Simulation summary

crystal & system & method & remark & result \\
\hline
reaction CHCHCHCHCCHC* + O* → CCHCHCHCCHC* + OH* on the Ru(10-11) surface & - & rev-vdW-DF2 & not checked against measurements & reaction energy E_rxn, non-interacting separate adsorbates -0.08 eV \\
bare W(110) & reaction AlMe3 → AlMe2* + Me* (AlMe3 = trimethylaluminium) at a full inhibitor layer of butanethiol (bound by BuSH → C4H9* + S* + ½ H2; 2.7 per nm²), 1.48 nm² cell & rev-vdW-DF2//r²SCAN+rVV10 & not checked against measurements; the inhibitors move aside, over an unknown barrier & energy of the adsorbed products relative to the separated reactants -0.81 eV \\
dissociation of adsorbed Mo(CH2CHCH2) into Mo* and CH2CHCH2* on Mo(321) & - & RPBE//rev-vdW-DF2 & this method puts whole depositions too far uphill & reaction energy E_rxn, non-interacting separate adsorbates -0.09 eV \\
the reaction CH3CH(CH3)NCH* → CH3C(CH3)NCH* + H* on Ni/Si-terminated NiSi(111) & - & rev-vdW-DF2 & not checked against measurements & reaction energy E_rxn, non-interacting separate adsorbates -0.09 eV \\
amorphous HfO2 with 6.7 OH per nm², carrying the product of O-H* + RuO4 → O-RuO3(OH)* & reaction RuO3(OH)* + H2 → RuHO2(OH)2*, surface cell area 1.19 nm² & optB88-vdW//r²SCAN+rVV10 & not checked against measurements; one patch of a glass that a learned potential made; other bonds change too & energy of the adsorbed products relative to the separated reactants -0.16 eV \\
bond scission of adsorbed CH2CHCHO that gives CH2CHCO* and H* on rhodium (111) & - & r²SCAN+rVV10//rev-vdW-DF2 & not checked against measurements; the slab's lower magnetic state isn't used & reaction energy E_rxn, non-interacting separate adsorbates -0.28 eV \\
clean silicon (001) surface with a 2×1 reconstruction & reaction GeH4(g) → GeH3* + H* (dissociative adsorption) at neighbouring atoms of two dimers in one row (bare Ge and bare Ge), 2.36 nm² supercell & rev-vdW-DF2//r²SCAN+rVV10 & not checked against measurements; a state with two lone dangling bonds may have a lower, spin-polarized form & reaction energy relative to the separated reactants -1.17 eV \\
otherwise clean Si(001)-2×1, strained by −1.5% in its plane & reaction SiH2* → SiH* + H* (decomposition of an adsorbed fragment; the group's H moves to a surface Si atom that is two bonds from its site) bridging the two atoms of one dimer (Si and Si), 2.29 nm² cell & HSE06-D3(BJ)//r²SCAN+rVV10 & not checked against measurements; the path was followed in a higher electronic state & reaction energy (ΔE_rxn) 0.16 eV \\
amorphous WO3 with 4.1 OH/nm² (model of the native oxide on W) & reaction [C4H10O3P]* + Ru(tmm)(CO)3 → [C4H10O3P]Ru(tmm)(CO)2* + CO (Ru(tmm)(CO)3 = tricarbonyl(trimethylenemethane)ruthenium) at a full inhibitor layer of butylphosphonic acid (bound by BuPO3H2 + OH* → PC4H10O3* + H2O; 1.4 per nm²), less one molecule per cell,, surface cell area 1.46 nm² & r²SCAN+rVV10 & not checked against measurements; one patch of a glass that a learned potential made & energy of the adsorbed products relative to the separated reactants 1.12 eV; E(separated products) − E(separated reactants) 1.36 eV \\
(101) face of α-cristobalite (SiO2) bearing 4.9 single silanol groups per square nanometer & reaction O-H* + SiMe3(NMe2) → O-SiMe3* + HNMe2 (SiMe3(NMe2) = (dimethylamino)trimethylsilane), surface cell area 1.63 nm² & r²SCAN+rVV10 & not checked against measurements & energy of the adsorbed products relative to the separated reactants -1.23 eV; E(separated products) − E(separated reactants) -0.92 eV; desorption energy E_des of the gas-phase product 0.31 eV \\
bare GaN(10-10) & etch step (*Cl)2(*N)GaCl → the surface without it + GaCl3(g) (GaCl3 leaving; once the site has reacted with 3 Cl2), 0.99 nm² cell & rev-vdW-DF2//r²SCAN+rVV10 & not checked against measurements & energy change on reaction to the separated products 1.82 eV; desorption energy E_des of the volatile product 2.70 eV \\
reaction Rh(Cp)* + H* → Rh* + CpH* on Si-terminated MnP-type RhSi(011) (axes b < a < c) & - & rev-vdW-DF2 & this method puts whole depositions too far uphill & reaction energy E_rxn, non-interacting separate adsorbates 0.77 eV \\
reaction CH3O* → HCHO* + H* on Ru/Si-terminated CsCl-type RuSi(110) & - & rev-vdW-DF2 & not checked against measurements & reaction energy E_rxn, non-interacting separate adsorbates 0.52 eV \\
amorphous Ta2O5 with 4.7 OH/nm² & reaction [C4H9S]* + HfCl4 → Cl* + [C4H9S]HfCl3* at a full inhibitor layer of butanethiol (bound by BuSH + OH* → C4H9S* + H2O; 3.1 per nm²), less one molecule per cell,, surface cell area 1.27 nm² & HSE06-D3(BJ)//r²SCAN+rVV10 & not checked against measurements; one patch of a glass that a learned potential made; the slab has a lower form & energy of the adsorbed products relative to the separated reactants -2.12 eV; E(separated products) − E(separated reactants) 0.51 eV \\
CHOH* dissociation into CH* and OH* on Co(0001) & - & RPBE//rev-vdW-DF2 & not checked against measurements & reaction energy E_rxn, non-interacting separate adsorbates -0.82 eV \\
Si(110):H & reaction Cl(g) + H* → HCl(g) (abstraction by a radical) at a surface Si atom, 1.25 nm² supercell & HSE06-D3(BJ)//r²SCAN+rVV10 with a CCSD(T) cluster correction & not checked against measurements & E(separated products) − E(separated reactants) -0.98 eV; energy of the adsorbed products relative to the separated reactants, before desorption -1.13 eV; desorption energy E_des (gaseous product) 0.16 eV \\